DFT results

ScY3Ga2N6 in P3m1, cell parameters taken from ScIn3Ga2N6; HSE; calculated band gap 2.6 eV
Co2CuAl in Fmmm; r²SCAN; calculated band gap 0.0 eV
BeB2C2 in Pnnm; GGA-PBEsol; calculated band gap 1.2 eV
PdAl6Ge2 in P-62m; r²SCAN; calculated band gap 0.0 eV
Ti2AgCu in P4mm; rev-vdW-DF2; calculated band gap 0.0 eV
VZrS3Te in P3m1; HSE06+D3(BJ); calculated band gap 0.0 eV
AgNO3 in R-3c, sheared by +3% between the [0001] and [11-20] axes; r²SCAN; calculated band gap 2.0 eV
ZrCdIn2 in P4/mmm; HSE; calculated band gap 0.0 eV
NbIrCoAl in F-43m; MN12-SX (remark: doubtful); calculated band gap 0.5 eV
Sb3GaSe2S2Te2 in Cm; LDA; calculated band gap 0.5 eV
TaW3Ag2 in Cmmm; HSE; calculated band gap 0.0 eV
Ti5Mo in P4/mmm; r²SCAN+SOC; calculated band gap 0.0 eV
wurtzite ZnO, (10-10) in-plane biaxial strain of -2.25%; DD-r²SCANH; calculated band gap 3.4 eV [observed: unstrained ZnO (P63mc): band gap = 3.3 eV (298 K)]
SbInSe3 in P2_1/m, cell parameters taken from SbInS3; HSE03; calculated band gap 0.5 eV [observed: unstrained SbInSe3 (α, orthorhombic): band gap = 1.1 eV]
SrPd2P2 in I4/mmm; GGA-PBEsol; calculated band gap 0.0 eV [observed: band gap = 0 eV (ThCr2Si2 type, a metal, no gap)]
Zn2ScSn in P4/mmm; r²SCAN; calculated band gap 0.0 eV
TiSn2Se6 in C2/m; HSE (remark: doubtful); calculated band gap 0.5 eV
LaIrPt in Imma; HSEsol; calculated band gap 0.0 eV
SrRh2As2 in I4/mmm, +3.6% [001] uniaxial strain; GGA-PBEsol; calculated band gap 0.0 eV
wadsleyite (Mg2SiO4); HSE; calculated band gap 6.7 eV [observed: Mg2SiO4 (forsterite, Pnma): band gap = 8.7 eV (300 K, normal-incidence specular reflectance)]
PtRuAl2 in Fm-3m; GGA-PBEsol; calculated band gap 0.0 eV
CSi3 in P-6m2, +2.25% biaxial strain in the (0001) plane; HSE; calculated band gap 0.0 eV
Sm2Rh6BC in Fm-3m; r²SCAN (remark: doubtful: the cell isn't fully relaxed); calculated band gap 0.0 eV
hexagonal ZnSe, at 2 gigapascals; PBE0; calculated band gap 3.1 eV [observed: ZnSe (wurtzite, P63mc) at ambient pressure: band gap = 2.8 eV (300 K, direct)]